crystal & case & theory & peak restoring force on O [eV/Å] & upward shift of the oxygen atom where the force is largest [Å] & angle between the flight direction and the surface normal as the O comes clear [degrees] & parallel kinetic energy E$_∥$ of O on clearing the surface [eV] & E$_{kin}$ of the slab at the instant the ejected O clears the surface [eV] & Δr$_{max}$ of the slab atoms as the ejected O comes clear [Å] \\
\hline
bare anatase TiO2(001) & recoil ejection of O from the surface, T = 0 K, cell area A = 1.28 nm², E$_{recoil}$ = 10.17 eV, outward and ⊥ surface, O bound to 2 substrate Ti atoms, height −0.01 Å relative to the topmost atom, single trajectory & r2SCAN molecular dynamics & 5.14 & 1.16 & 35 & 0.35 & 1.58 & 0.50 \\